K2Te2 (dipotassium ditelluride) (space group P-62m, no. 189)
functional: r2SCAN+rVV10
net magnetic moment μ: 0.0 Bohr magnetons per atom

ordered Rb0.5Na0.5H (space group R-3m, no. 166)
functional: r2SCAN+rVV10
net magnetic moment μ: 0.0 Bohr magnetons per atom

PN2H (phosphorus nitride imide) (space group P2_12_12_1, no. 19)
functional: r2SCAN+rVV10
net magnetic moment μ: 0.0 Bohr magnetons per atom

InKO (space group R3m, no. 160)
functional: r2SCAN+rVV10
net magnetic moment μ: 0.0 Bohr magnetons per atom